[LAK on r2SCAN geometries] amorphous InGaZnO_x (In/Ga/Zn molar ratio 10/1/1), O atom (bonded to 2 In and 1 Ga; 3.43 Å from the defect) at an O vacancy holding one H (charge -1; as H on metal; the missing O was bonded to 2 In and 1 Ga; nearest metals In at 1.6 Å, In at 2.1 Å, Ga at 2.4 Å, Zn at 3.6 Å and In at 3.9 Å) (remark: such values missed their lab check; a learned potential made the glass; it may ionize in a larger cell; metals trap two of the electrons, and in HSE06 such forms are almost never as stable as charge +1): quadrupole coupling C_Q of ¹⁷O = 4.43 MHz
[harmonic transition-state theory on rev-vdW-DF2] the reaction CHOH* → HCO* + H* on Al-terminated D023-ZrAl3(110) (remark: this method missed its lab check on barriers): log10 of the forward rate constant in s⁻¹ (200 °C) = 7.3, log10 of the forward rate constant in s⁻¹ (300 °C) = 8.1, log10 of the forward rate constant in s⁻¹ (400 °C) = 8.7, log10 of the backward rate constant in s⁻¹ (300 °C, per site at unit coverages) = 1.5
[harmonic transition-state theory on rev-vdW-DF2] reaction Ir(C2H4)2(Cp)* → Ir(C2H4)(Cp)* + C2H4* on Ir(111) (remark: this method missed its lab check on barriers; an adsorbate's ring lies on the surface, and has nearly left its metal; only an estimate, as no saddle converged): log10 of the backward rate constant in s⁻¹ (300 °C, per site at unit coverages) = -17.4
[HSE06 on r2SCAN geometries] a-InZnO (In:Zn = 1:1), O atom (neighbours Zn at 2.00 Å (which has 4 O), In at 2.05 Å (3 O), In at 2.18 Å (6 O), In at 2.26 Å (6 O); 3.74 Å from the defect) at an O vacancy holding one H (charge 0; as H on metal; the missing O was bonded to 2 In and 1 Zn; nearest metals Zn at 1.9 Å, In at 2.1 Å, In at 2.9 Å, In at 3.2 Å and In at 3.4 Å) (remark: not checked against measurements; a learned potential made the glass; it may ionize in a larger cell; this form is never the stable one in HSE06): isotropic ¹⁷O hyperfine coupling = -41.6 MHz, principal ¹⁷O hyperfine value (smallest in size) = -32.4 MHz, principal ¹⁷O hyperfine value (middle in size) = -33.0 MHz, principal ¹⁷O hyperfine value (largest in size) = -59.3 MHz
[DD-r2SCAN] zinc-blende GaSb (F-43m, No. 216), Zn-vacancy pair (Zn_Ga–V_Sb), most favourable atomic arrangement for each defect charge (remark: not checked against measurements): relaxation volume (charge +2, Fermi level at the valence band top) = 26.0 Å³, relaxation volume (charge +2, Fermi level at the conduction band bottom) = 72.5 Å³, slope of the formation energy with tensile biaxial strain in the (001) plane (charge +2, Fermi level at the valence band top) = -103 meV/%, slope of the formation energy with tensile strain under uniaxial stress along [110] (charge +2, Fermi level at the valence band top, minimum over orientations) = -58 meV/%, slope of the formation energy with tensile strain under uniaxial stress along [110] (charge +2, Fermi level at the valence band top, maximum over orientations) = -42 meV/%
[rev-vdW-DF2] loss of one H from SiH2OC(CH3)(CHC(CH3)(O))* to form SiHOC(CH3)(CHC(CH3)(O))* and H* on platinum (111) (remark: not checked against measurements): reaction energy (each species adsorbed separately) = -1.13 eV
[PBEsol at r2SCAN's lattice] monoclinic ZrO2 (P21/c), Al on Zr's site next to Si on Zr's site, charge -1, C1 symmetry: mean distance from Si to 4 O neighbours (for the defect's Si, 72-site cell, one k-point) = 1.669 Å, mean distance from Al to 2 O neighbours (for the defect's Al, 72-site cell, one k-point) = 1.899 Å
[DFT (PBEsol)] (Sc,Mo)-codoped HfO2 in the non-polar Pbcn phase, with Sc on 12.5% and Mo on 6.25% of cation sites, 0 GPa, Hf26Sc4Mo2O64 quasirandom supercell, single configuration (remark: not checked against measurements): energy relative to the polar Pca21 phase = 32.6 meV per formula unit
[r2SCAN meta-GGA] Ni2Si (Pnma), Li migration by the vacancy mechanism, on Ni's site, paired with a vacancy of Ni, axes b < a < c (remark: this method missed its lab check): activation energy of diffusion at a fixed vacancy concentration = 1.28 eV
[rev-vdW-DF2] bare Cu(100), band of the Mo-O stretch of O bonded to Cu and Mo (one mode per cell) at the reacting site after the step MoO2Cl2 → MoO2Cl* + Cl*, 1.0 nm² cell (remark: not checked against measurements; the product may have lower forms): infrared intensity (per cell, field normal to the surface) = 3.7 km/mol
[ωB97M-V/SMD//B3LYP-D4] Si–Si bond scission by aqueous OH⁻ in SiF3-Si(GeH3)3 (SiGe cluster model), extra explicit waters: 3, etchant: 1 M, mechanism: associative (remark: this method missed its lab check): gas-phase electronic part of the Gibbs energy barrier at 25 °C = 54.3 kJ/mol, continuum solvation part of the Gibbs energy barrier at 25 °C = -5.0 kJ/mol, zero-point part of the Gibbs energy barrier at 25 °C = -3.7 kJ/mol, thermal enthalpy part of the Gibbs energy barrier at 25 °C = -2.2 kJ/mol, entropic (-TΔS) part of the Gibbs energy barrier at 25 °C = 5.6 kJ/mol
[HSE06 + one-dimensional multiphonon theory] diamond-cubic Ge (Fd-3m, No. 227), S–vacancy pair (S_Ge–V_Ge), M_tot = 0 μ_B at q = 0, M_tot = 1 μ_B at q = -1 (remark: the spin is unsure; depends on the cell's size; from an extrapolated curve; other routes probably dominate; such values missed their lab check badly, and real capture can be far faster): direct multiphonon capture cross-section at 300 K (electron capture at charge 0) = 1.5e-20 cm², direct multiphonon capture cross-section at 150 K (electron capture at charge 0) = 2.3e-24 cm², direct multiphonon capture cross-section at 450 K (electron capture at charge 0) = 6.8e-19 cm², direct multiphonon capture coefficient at 300 K (electron capture at charge 0) = 3.7e-13 cm³/s, activation energy of the capture cross-section near 300 K (electron capture at charge 0) = 0.28 eV
[r2SCAN+rVV10] fluorinated ZnO(10-10) surface of wurtzite, 11.9 F per nm², Si atom (in Cl2HSi; bonded to H and 2 Cl, and to O of the surface) of reacted SiHCl3 (split into Cl2HSi (on O) and Cl (on Zn)), adsorption density 0.75 nm⁻² (remark: the surface is metastable, as it has a lower form; other products may be lower): bond length Si-H = 1.46 Å, shortest bond length Si-Cl = 2.03 Å, longest bond length Si-Cl = 2.07 Å, bond length Si-O (to the surface) = 1.63 Å, height above the adsorbate-free surface's top heavy atom = 0.1 Å
[r2SCAN+rVV10] hydroxylated hexagonal La2O3(0001), with 10.0 OH per nm², C atom (in C9H24HfN3; bonded to 3 H and N; one of 3 alike) of the adsorbed product of the step O-H* + Hf(NEtMe)4 → O-Hf(NEtMe)3* + HNEtMe, coverage 0.83 per nm² (remark: one of several forms of this termination; the surface is metastable, as it has a lower form; the product may have lower forms): shortest bond length C-H = 1.09 Å, longest bond length C-H = 1.10 Å, bond length C-N = 1.45 Å, height above the adsorbate-free surface's top heavy atom = 2.6 Å
[optB88-vdW//rev-vdW-DF2] C6H6-precovered Mo(110) (1.7 C6H6 per nm²) with adsorbed CH2OH, 1.75 nm² surface supercell (remark: the same calculation in rev-vdW-DF2 missed its lab check on clean surfaces): formation energy (against CH4(g), H2O(g) and H2(g)) = 0.54 eV
[r2SCAN on HSE06 geometries] cubic Y2O3 (Ia-3), F on O's site next to F on O's site, charge +1, spin 1/2, about C1 symmetry, nucleus: F with 4 Y at 2.29 to 2.42 Å, part of the defect, 2.42 Å from the atom with the most spin (remark: this charge is never the stable one; in a test radical the isotropic part was over 25% off the all-electron value): isotropic ¹⁹F hyperfine coupling a = 202 MHz, axial ¹⁹F hyperfine coupling b (A∥ = a + 2b) = 29.6 MHz